{"compound": "complex of one oxygen vacancy and 2 hydrogen atoms near the m-HfO₂(001)/a-SiO₂ interface", "system": "2.0 Å from interface 1 on the amorphous SiO₂ side", "method": "r²SCAN", "remark": "one site in one model; shallow levels aren't counted; the passivant doesn't stay bonded at the defect", "stable charge state with the Fermi level at the VBM of monoclinic HfO₂ [e]": 4, "equilibrium charge state q for EF at the monoclinic HfO₂ CBM [e]": 0.00}